AuSn₂ (Fm-3m), constrained to the IrSn₂ lattice / PBEsol+SOC (remark: doubtful) / Fermi-surface average of v_F: 9.224 10⁵ m/s
SnGe (R-3m) / RPBE (remark: doubtful) / Fermi-surface average of v_F: 6.902 10⁵ m/s
TiS₂ (titanium disulphide) (P-3m1), (0001) in-plane biaxial strain of +1.5% / PBEsol / Fermi-surface average of v_F: 3.125 10⁵ m/s
SrSnSi₂ (P4/mmm), pressurized to 0.5 GPa / PBE (remark: doubtful) / Fermi-surface average of v_F: 6.200 10⁵ m/s
NiCu (Pm-3m) / r2SCAN / Fermi-surface average of v_F: 2.266 10⁵ m/s / maximum site-projected spin moment: 0.247 Bohr magnetons
InSnTe₂ (P4/mmm), (001) in-plane biaxial strain of -1% / r2SCAN / Fermi-surface average of v_F: 6.329 10⁵ m/s / total energy per atom referenced to zero strain: 1.591 meV per atom / half-trace of the in-plane stress tensor (compression negative): -0.612 GPa
SnPb₃ (Fm-3m), constrained to the ZnPb₃ lattice / PBE (remark: doubtful) / Fermi-surface average of v_F: 10.59 10⁵ m/s
Ir2GaPb (P-6m2) / r2SCAN / Fermi-surface average of v_F: 4.404 10⁵ m/s
LiMgPtSn (F-43m) / optB88-vdW (remark: doubtful) / Fermi-surface average of v_F: 9.559 10⁵ m/s
ordered Cd₀.₇₅Zn₀.₂₅ (Pm-3m) / PW91 (remark: doubtful) / Fermi-surface average of v_F: 12.87 10⁵ m/s
Cu3Au-type La₃In / PBE+D3(BJ) (remark: doubtful) / Fermi-surface average of v_F: 2.996 10⁵ m/s
AgVP₂ (R-3m) / vdW-DF-C09 / Fermi-surface average of v_F: 3.221 10⁵ m/s
Ti2RuFe (P4/mmm) / LDA / Fermi-surface average of v_F: 3.548 10⁵ m/s
Ta₂CuAl (Pmmm) / r2SCAN (remark: doubtful) / Fermi-surface average of v_F: 4.076 10⁵ m/s
LiGa3 (Pm-3m) / r2SCAN+D3(BJ)-ATM (remark: doubtful) / Fermi-surface average of v_F: 13.96 10⁵ m/s
ordered Si₀.₅Ge₀.₅ (P6₃/mmc) / LDA / Fermi-surface average of v_F: 11.88 10⁵ m/s / E − E(P3m1): 328.7 meV per atom
TiO (titanium(II) oxide) (P4₂/mmc), pressurized to 10 GPa / PBE / Fermi-surface average of v_F: 2.140 10⁵ m/s
VMoN₂ (P4/mmm), pressurized to 6 GPa / PBE (remark: doubtful) / Fermi-surface average of v_F: 3.948 10⁵ m/s / maximum site-projected spin moment: 0.447 Bohr magnetons
Ti₂CrPt (Fm-3m), constrained to the Ti₂MoPt lattice / PBEsol / Fermi-surface average of v_F: 2.650 10⁵ m/s / modulus of rigidity (Hill average): 63.52 GPa / VRH-averaged elastic modulus E: 168.2 GPa / stiffness matrix element C11: 288.0 GPa / stiffness matrix element C12: 94.71 GPa / stiffness matrix element C44: 47.67 GPa
TaTiRu₂ (P4/mmm), +1.5% shear, axes [110] and [001] / PBEsol / Fermi-surface average of v_F: 3.403 10⁵ m/s / total energy per atom referenced to zero strain: 0.979 meV per atom / shearing stress (τ): 1.426 GPa
InBNSb (P3m1), (11-20) in-plane biaxial strain of +1.5% / PBE (remark: doubtful) / Fermi-surface average of v_F: 3.667 10⁵ m/s
TaInO₂ (P-6m2) / r2SCAN+rVV10 (remark: doubtful) / Fermi-surface average of v_F: 4.302 10⁵ m/s
B2 PdCu (Pm-3m) / LDA / Fermi-surface average of v_F: 3.712 10⁵ m/s
GeAl₂ (P-3m1) / PBE (remark: doubtful) / Fermi-surface average of v_F: 13.46 10⁵ m/s
FeCoPdNi (Pmmm), +1.5% biaxial strain in the (100) plane / PBE (remark: doubtful) / Fermi-surface average of v_F: 3.765 10⁵ m/s
Ir₃Pd (Pm-3m), constrained to the Ni₃Pd lattice / LDA (remark: doubtful) / Fermi-surface average of v_F: 4.959 10⁵ m/s
CoRu (R-3m), constrained to the CoFe lattice / PBEsol / Fermi-surface average of v_F: 4.589 10⁵ m/s / maximum site-projected spin moment: 0.000 Bohr magnetons
Mo (molybdenum) (P6₃/mmc) / PBEsol (remark: doubtful) / Fermi-surface average of v_F: 5.216 10⁵ m/s
HfMoN₂ (P-6m2), constrained to the HfZrN₂ lattice / PBEsol (remark: doubtful) / Fermi-surface average of v_F: 3.311 10⁵ m/s
InGaNSb (P3m1), (0001) in-plane biaxial strain of +0.5% / r2SCAN (remark: doubtful) / Fermi-surface average of v_F: 4.349 10⁵ m/s
ordered Al₀.₇₅In₀.₂₅ (I4/mmm), (001) in-plane biaxial strain of -2% / PBEsol (remark: doubtful) / Fermi-surface average of v_F: 14.83 10⁵ m/s
SnCdSe₂ (P4/mmm), +1.2% axial strain in the [001] direction / PBEsol (remark: doubtful) / Fermi-surface average of v_F: 6.671 10⁵ m/s